Relaxed structures from a DFT study of Al on Si's site at the Si core of the Lomer edge dislocation in SiC (F-43m)

They can include metastable forms and reference structures, such as a clean host or a free molecule. Learned potentials proposed many of the starting structures, and made any amorphous part.

The defect in the dipole's cell (AlC280Si279, net moment 1 μB), relaxed in r2SCAN:
560
Lattice="15.3561 -15.482 -1.5404 15.3562 15.482 1.5401 0 0 12.3218" pbc="T T T"
Si 15.314 -13.822 0
C 13.913 -12.654 0.001
C 16.964 -12.728 0.001
Si 15.749 -9.397 0.001
Si 18.827 -9.442 0.002
Si 12.738 -9.32 0.001
Si 9.729 -9.208 0.001
C 20.434 -8.357 -0.001
C 14.276 -8.265 0
C 17.311 -8.302 0.002
C 8.187 -8.195 0.001
C 11.27 -8.207 0
Si 6.647 -5.16 0
Si 9.726 -5.159 0
Si 12.733 -5.069 0
Si 15.73 -4.987 0
Si 18.82 -4.95 0
Si 21.966 -4.883 0
Si 25.121 -4.882 0
C 8.186 -4.177 0
C 5.173 -4.06 0.001
C 11.195 -4.055 -0.001
C 14.162 -3.904 0
C 17.214 -3.86 0
C 20.339 -3.792 0
C 26.748 -3.791 0.001
C 23.543 -3.694 0
Si 7.015 -1.042 0.011
Si 9.326 -1.027 0
Si 4.189 -0.671 0.011
Si 12.189 -0.668 -0.001
Si 1.131 -0.58 0
Si 15.246 -0.58 0
Si 18.353 -0.516 0
Si 28.733 -0.517 0.001
Si 21.549 -0.366 0
Si 25.537 -0.367 0.001
C 5.853 0.333 0.061
C 15.066 -14.907 1.541
Si 14.074 -11.566 1.541
Si 17.125 -11.634 1.54
C 18.759 -10.562 1.541
C 15.664 -10.491 1.541
C 12.677 -10.376 1.541
Si 8.187 -7.182 1.541
Si 11.273 -7.186 1.541
Si 14.287 -7.195 1.54
Si 17.324 -7.192 1.541
Si 20.437 -7.208 1.539
Si 23.544 -7.212 1.54
C 6.639 -6.176 1.54
C 9.734 -6.176 1.54
C 12.777 -6.117 1.54
C 15.786 -6.081 1.541
C 18.867 -6.076 1.54
C 21.988 -6.037 1.54
Si 8.189 -3.178 1.543
Si 5.246 -3.021 1.543
Si 11.122 -3.011 1.539
Si 14.038 -2.818 1.54
Si 17.095 -2.758 1.54
Si 20.255 -2.668 1.54
Si 26.831 -2.668 1.541
Si 23.543 -2.54 1.54
C 6.77 -2.065 1.55
C 9.6 -2.045 1.539
C 3.919 -1.766 1.546
C 12.443 -1.754 1.539
C 15.463 -1.669 1.54
C 18.558 -1.612 1.54
C 28.527 -1.612 1.541
C 21.77 -1.481 1.54
C 25.315 -1.481 1.541
Si 6.21 1.409 1.538
Si 10.135 1.44 1.539
Si 3.05 1.595 1.538
Si 13.325 1.6 1.54
Si 16.416 1.662 1.54
Si 19.438 1.757 1.54
Si 27.648 1.756 1.541
Si 22.254 2.083 1.54
Si 24.832 2.083 1.541
C 8.207 2.408 1.538
C 4.769 2.652 1.542
C 11.599 2.656 1.54
C 14.764 2.757 1.54
C 17.816 2.829 1.54
C 20.702 3.047 1.54
C 26.385 3.046 1.541
C 23.544 3.321 1.541
Si 6.626 5.934 1.535
Si 9.761 5.949 1.542
Si 12.906 6.041 1.541
Si 15.984 6.084 1.541
Si 18.993 6.162 1.54
Si 22.002 6.274 1.541
C 8.189 7.108 1.54
C 11.305 7.134 1.543
C 14.42 7.178 1.541
C 17.455 7.216 1.541
C 20.461 7.274 1.541
Si 18.993 10.409 1.541
Si 12.912 10.534 1.541
Si 15.999 10.493 1.541
C 14.516 11.623 1.541
C 17.564 11.576 1.541
Si 15.315 -13.822 3.081
C 13.915 -12.654 3.081
C 16.968 -12.728 3.081
Si 15.749 -9.398 3.081
Si 18.829 -9.444 3.081
Si 12.738 -9.32 3.081
Si 9.729 -9.208 3.081
C 20.433 -8.356 3.08
C 14.276 -8.265 3.08
C 17.313 -8.305 3.08
C 8.187 -8.195 3.081
C 11.271 -8.208 3.081
Si 6.648 -5.162 3.081
Si 9.728 -5.162 3.082
Si 12.734 -5.069 3.08
Si 15.73 -4.987 3.08
Si 18.821 -4.95 3.08
Si 21.966 -4.883 3.081
Si 25.121 -4.882 3.081
C 8.189 -4.181 3.083
C 5.173 -4.064 3.083
C 11.197 -4.056 3.08
C 14.163 -3.904 3.08
C 17.214 -3.86 3.08
C 20.339 -3.792 3.08
C 26.747 -3.791 3.081
C 23.543 -3.694 3.081
Si 7.032 -1.045 3.082
Si 9.335 -1.037 3.081
Si 4.178 -0.682 3.082
Si 12.194 -0.673 3.08
Si 1.127 -0.584 3.081
Si 15.247 -0.581 3.08
Si 18.354 -0.516 3.08
Si 28.733 -0.517 3.081
Si 21.549 -0.366 3.08
Si 25.536 -0.367 3.081
C 5.893 0.373 3.095
C 10.476 0.378 3.081
C 2.797 0.513 3.081
C 13.576 0.516 3.08
C 16.664 0.576 3.08
C 19.761 0.672 3.08
C 27.326 0.672 3.081
C 22.725 1.067 3.08
C 24.361 1.067 3.081
Si 8.192 3.572 3.076
Si 4.908 3.757 3.079
Si 11.468 3.761 3.08
Si 14.608 3.85 3.08
Si 17.657 3.917 3.08
Si 20.609 4.099 3.08
Si 26.478 4.098 3.081
Si 23.543 4.286 3.081
C 6.598 4.777 3.079
C 9.782 4.785 3.081
C 12.973 4.922 3.081
C 16.068 4.991 3.081
C 19.054 5.107 3.081
C 22.013 5.269 3.081
C 25.074 5.269 3.081
Si 11.298 8.279 3.082
Si 14.406 8.289 3.081
Si 17.442 8.285 3.081
Si 20.457 8.295 3.081
C 9.743 9.446 3.081
C 12.866 9.409 3.082
C 15.943 9.399 3.081
C 18.951 9.362 3.081
Si 14.636 12.724 3.081
Si 17.689 12.658 3.083
C 16.265 13.812 3.081
C 15.066 -14.907 4.621
Si 14.074 -11.566 4.622
Si 17.125 -11.634 4.621
C 18.759 -10.562 4.62
C 15.664 -10.491 4.621
C 12.677 -10.375 4.621
Si 8.188 -7.183 4.621
Si 11.275 -7.187 4.621
Si 14.288 -7.195 4.621
Si 17.324 -7.192 4.62
Si 20.437 -7.208 4.622
Si 23.544 -7.212 4.621
C 6.64 -6.178 4.621
C 9.736 -6.178 4.621
C 12.778 -6.117 4.621
C 15.786 -6.081 4.62
C 18.867 -6.076 4.621
C 21.988 -6.037 4.621
Si 8.188 -3.176 4.622
Si 5.248 -3.021 4.622
Si 11.123 -3.014 4.621
Si 14.038 -2.819 4.621
Si 17.095 -2.758 4.62
Si 20.255 -2.668 4.621
Si 26.831 -2.668 4.621
Si 23.543 -2.54 4.621
C 6.769 -2.055 4.622
C 9.602 -2.048 4.622
C 3.925 -1.762 4.621
C 12.444 -1.756 4.621
C 15.464 -1.669 4.62
C 18.558 -1.612 4.62
C 28.528 -1.612 4.621
C 21.771 -1.481 4.621
C 25.315 -1.481 4.621
Si 6.236 1.431 4.621
Si 10.137 1.437 4.621
Si 3.052 1.596 4.621
Si 13.325 1.599 4.621
Si 16.416 1.662 4.62
Si 19.438 1.757 4.62
Si 27.649 1.756 4.622
Si 22.254 2.084 4.621
Si 24.832 2.083 4.622
C 8.191 2.407 4.621
C 4.779 2.653 4.621
C 11.596 2.655 4.621
C 14.763 2.757 4.621
C 17.816 2.829 4.621
C 20.701 3.047 4.621
C 26.385 3.047 4.621
C 23.544 3.321 4.621
Si 6.624 5.939 4.621
Si 9.755 5.944 4.621
Si 12.903 6.039 4.621
Si 15.983 6.084 4.621
Si 18.992 6.162 4.621
Si 22.002 6.274 4.621
C 8.188 7.108 4.621
C 11.301 7.13 4.621
C 14.418 7.177 4.621
C 17.454 7.216 4.621
C 20.46 7.274 4.621
Si 18.992 10.407 4.622
Si 12.911 10.534 4.621
Si 15.997 10.491 4.622
C 14.516 11.622 4.622
C 17.562 11.572 4.623
C 5.893 0.373 6.148
Si 15.315 -13.822 6.162
C 13.914 -12.654 6.161
C 16.964 -12.727 6.161
Si 15.749 -9.397 6.161
Si 18.827 -9.442 6.16
Si 12.738 -9.32 6.162
Si 9.729 -9.207 6.162
C 20.434 -8.357 6.162
C 14.276 -8.265 6.161
C 17.311 -8.302 6.159
C 8.187 -8.195 6.162
C 11.271 -8.208 6.162
Si 6.648 -5.162 6.161
Si 9.728 -5.162 6.161
Si 12.734 -5.069 6.161
Si 15.73 -4.987 6.161
Si 18.821 -4.95 6.161
Si 21.966 -4.883 6.161
Si 25.121 -4.882 6.161
C 8.189 -4.181 6.16
C 5.173 -4.064 6.16
C 11.197 -4.056 6.162
C 14.163 -3.904 6.161
C 17.214 -3.86 6.161
C 20.339 -3.792 6.161
C 26.748 -3.791 6.161
C 23.543 -3.694 6.161
Si 7.032 -1.045 6.161
Si 9.335 -1.037 6.163
Si 4.178 -0.682 6.161
Si 12.194 -0.673 6.162
Si 1.127 -0.584 6.162
Si 15.247 -0.581 6.161
Si 18.353 -0.516 6.161
Si 28.733 -0.517 6.162
Si 21.549 -0.366 6.161
Si 25.537 -0.367 6.162
C 10.476 0.378 6.162
C 2.797 0.513 6.161
C 13.576 0.516 6.161
C 16.664 0.576 6.161
C 19.761 0.672 6.161
C 27.326 0.672 6.162
C 22.725 1.067 6.161
C 24.361 1.067 6.162
Si 8.192 3.572 6.166
Si 4.908 3.757 6.163
Si 11.468 3.761 6.162
Si 14.608 3.85 6.161
Si 17.657 3.917 6.161
Si 20.609 4.099 6.161
Si 26.478 4.098 6.162
Si 23.543 4.286 6.161
C 6.598 4.777 6.162
C 9.782 4.785 6.161
C 12.973 4.922 6.161
C 16.068 4.992 6.161
C 19.054 5.107 6.161
C 22.013 5.269 6.161
C 25.074 5.269 6.162
Si 11.298 8.279 6.16
Si 14.405 8.288 6.161
Si 17.441 8.284 6.161
Si 20.457 8.294 6.161
C 9.743 9.446 6.161
C 12.865 9.409 6.161
C 15.942 9.398 6.161
C 18.95 9.36 6.162
Si 14.635 12.723 6.162
Si 17.688 12.657 6.162
C 16.266 13.812 6.162
C 15.063 -14.907 7.702
Si 14.073 -11.567 7.702
Si 17.124 -11.634 7.703
C 18.753 -10.554 7.694
C 15.661 -10.491 7.701
C 12.676 -10.375 7.702
Si 8.187 -7.182 7.702
Si 11.273 -7.186 7.702
Si 14.287 -7.195 7.701
Si 17.325 -7.193 7.701
Si 20.436 -7.209 7.702
Si 23.545 -7.212 7.702
C 6.639 -6.176 7.702
C 9.734 -6.176 7.703
C 12.777 -6.117 7.702
C 15.786 -6.081 7.701
C 18.867 -6.077 7.701
C 21.989 -6.038 7.701
Si 8.188 -3.177 7.7
Si 5.245 -3.022 7.7
Si 11.122 -3.011 7.703
Si 14.038 -2.818 7.702
Si 17.094 -2.758 7.701
Si 20.255 -2.668 7.701
Si 26.831 -2.668 7.702
Si 23.543 -2.54 7.701
C 6.769 -2.066 7.694
C 9.6 -2.045 7.705
C 3.919 -1.766 7.697
C 12.443 -1.754 7.702
C 15.463 -1.669 7.701
C 18.558 -1.612 7.701
C 28.527 -1.612 7.702
C 21.77 -1.481 7.701
C 25.315 -1.481 7.702
Si 6.21 1.409 7.704
Si 10.135 1.44 7.704
Si 3.05 1.595 7.704
Si 13.325 1.6 7.702
Si 16.416 1.662 7.701
Si 19.438 1.757 7.701
Si 27.648 1.756 7.702
Si 22.254 2.084 7.701
Si 24.832 2.083 7.702
C 8.207 2.408 7.704
C 4.77 2.652 7.699
C 11.599 2.656 7.701
C 14.764 2.757 7.701
C 17.816 2.829 7.701
C 20.702 3.047 7.701
C 26.385 3.047 7.702
C 23.544 3.321 7.701
Si 6.626 5.934 7.707
Si 9.761 5.949 7.7
Si 12.906 6.041 7.701
Si 15.984 6.084 7.701
Si 18.993 6.162 7.701
Si 22.002 6.274 7.702
C 8.189 7.108 7.702
C 11.305 7.134 7.699
C 14.42 7.178 7.701
C 17.455 7.216 7.702
C 20.461 7.274 7.702
Si 18.992 10.407 7.701
Si 12.911 10.534 7.702
Si 15.997 10.491 7.701
C 14.516 11.622 7.702
C 17.562 11.572 7.701
Si 15.313 -13.821 9.242
C 13.909 -12.655 9.242
C 16.952 -12.73 9.242
Si 15.748 -9.398 9.242
Si 18.827 -9.445 9.241
Si 12.738 -9.32 9.242
Si 9.729 -9.208 9.242
C 20.434 -8.358 9.241
C 14.275 -8.265 9.242
C 17.312 -8.304 9.241
C 8.187 -8.195 9.242
C 11.27 -8.207 9.242
Si 6.647 -5.16 9.243
Si 9.726 -5.159 9.243
Si 12.733 -5.069 9.242
Si 15.73 -4.987 9.241
Si 18.82 -4.95 9.241
Si 21.966 -4.883 9.241
Si 25.121 -4.882 9.242
C 8.186 -4.177 9.243
C 5.173 -4.06 9.243
C 11.195 -4.055 9.243
C 14.162 -3.904 9.242
C 17.214 -3.86 9.241
C 20.339 -3.792 9.241
C 26.748 -3.791 9.242
C 23.543 -3.694 9.242
Si 7.016 -1.042 9.232
Si 9.326 -1.027 9.244
Si 4.189 -0.672 9.232
Si 12.189 -0.668 9.243
Si 1.131 -0.58 9.243
Si 15.246 -0.58 9.241
Si 18.353 -0.516 9.241
Si 28.733 -0.517 9.242
Si 21.549 -0.366 9.241
Si 25.537 -0.367 9.242
C 5.853 0.333 9.181
C 10.475 0.385 9.245
C 2.791 0.515 9.242
C 13.576 0.517 9.242
C 16.664 0.576 9.241
C 19.761 0.672 9.241
C 27.325 0.672 9.242
C 22.725 1.067 9.241
C 24.361 1.067 9.242
Si 11.477 3.765 9.242
Si 14.611 3.85 9.242
Si 17.658 3.917 9.241
Si 20.609 4.098 9.241
Si 26.478 4.098 9.242
Si 23.543 4.286 9.242
C 6.604 4.769 9.247
C 9.798 4.799 9.235
C 12.98 4.925 9.241
C 16.07 4.992 9.242
C 19.055 5.107 9.242
C 22.014 5.269 9.242
C 25.074 5.269 9.242
Si 11.299 8.279 9.241
Si 14.407 8.289 9.242
Si 17.443 8.285 9.242
Si 20.457 8.295 9.242
C 9.744 9.446 9.242
C 12.866 9.409 9.242
C 15.943 9.399 9.242
C 18.951 9.362 9.242
Si 14.636 12.723 9.242
Si 17.689 12.657 9.24
C 16.265 13.812 9.242
Si 8.227 3.572 9.252
Si 4.898 3.748 9.255
C 15.063 -14.907 10.782
Si 14.073 -11.567 10.782
Si 17.124 -11.634 10.781
C 18.753 -10.554 10.789
C 15.661 -10.491 10.782
C 12.675 -10.375 10.782
Si 8.187 -7.182 10.782
Si 11.273 -7.186 10.782
Si 14.287 -7.195 10.782
Si 17.324 -7.193 10.782
Si 20.436 -7.209 10.781
Si 23.545 -7.212 10.781
C 6.639 -6.176 10.782
C 9.734 -6.176 10.782
C 12.777 -6.117 10.782
C 15.786 -6.081 10.782
C 18.867 -6.077 10.781
C 21.989 -6.038 10.782
Si 8.183 -3.169 10.783
Si 5.245 -3.015 10.783
Si 11.119 -3.008 10.782
Si 14.036 -2.817 10.782
Si 17.094 -2.758 10.781
Si 20.255 -2.668 10.781
Si 26.832 -2.668 10.782
Si 23.543 -2.54 10.782
C 6.764 -2.049 10.783
C 9.597 -2.041 10.783
C 3.925 -1.753 10.782
C 12.442 -1.753 10.782
C 15.463 -1.669 10.781
C 18.558 -1.612 10.781
C 28.528 -1.612 10.782
C 21.77 -1.481 10.781
C 25.316 -1.481 10.782
Al 6.31 1.447 10.782
Si 10.136 1.47 10.782
Si 3.064 1.611 10.782
Si 13.328 1.605 10.782
Si 16.418 1.663 10.781
Si 19.439 1.757 10.781
Si 27.647 1.756 10.782
Si 22.255 2.083 10.781
Si 24.831 2.083 10.782
C 8.322 2.434 10.782
C 4.707 2.684 10.781
C 11.618 2.658 10.782
C 14.77 2.757 10.782
C 17.818 2.828 10.782
C 20.702 3.047 10.782
C 26.384 3.047 10.782
C 23.543 3.321 10.782
Si 6.627 5.933 10.782
Si 9.763 5.948 10.782
Si 12.908 6.041 10.782
Si 15.985 6.084 10.782
Si 18.993 6.162 10.782
Si 22.002 6.274 10.782
C 8.191 7.109 10.782
C 11.306 7.134 10.782
C 14.421 7.179 10.782
C 17.456 7.216 10.782
C 20.461 7.274 10.782
Si 18.993 10.409 10.783
Si 12.912 10.534 10.782
Si 15.999 10.493 10.783
C 14.516 11.623 10.783
C 17.564 11.576 10.783
C 10.475 0.384 12.32
C 2.791 0.515 12.322
C 13.576 0.517 12.321
C 16.664 0.576 12.322
C 19.761 0.672 12.322
C 27.325 0.672 12.323
C 22.725 1.067 12.322
C 24.361 1.067 12.323
Si 8.227 3.572 12.311
Si 4.898 3.748 12.309
Si 11.477 3.765 12.322
Si 14.611 3.85 12.322
Si 17.658 3.917 12.322
Si 20.609 4.098 12.322
Si 26.478 4.098 12.323
Si 23.543 4.286 12.322
C 6.604 4.769 12.317
C 9.798 4.799 12.329
C 12.98 4.925 12.323
C 16.07 4.992 12.322
C 19.055 5.107 12.322
C 22.014 5.269 12.322
C 25.074 5.269 12.322
Si 11.299 8.279 12.323
Si 14.407 8.289 12.323
Si 17.443 8.285 12.322
Si 20.457 8.295 12.322
C 9.744 9.446 12.322
C 12.866 9.409 12.323
C 15.944 9.4 12.323
C 18.951 9.362 12.323
Si 14.637 12.724 12.323
Si 17.694 12.664 12.323
C 16.265 13.814 12.323
